Computed values

compound	symmetry	system	theory	remark	result
wurtzite aluminum nitride	#186	point defect $\mathrm{Sb_{N}}$, in its lowest form at each charge	HSE06	it may have changed its form; not checked against measurements	transition level above the valence band top at -2% biaxial strain in the (001) plane (+2/+1) 1.869 eV
4H-SiC	P63mc	F on C's site next to N on C's site, in its lowest form at each charge	HSE06	it may have changed its form; a charge isn't stable at this strain; not checked against measurements	transition level above the valence band top at -2% biaxial strain in the (001) plane (0/-1) 2.999 eV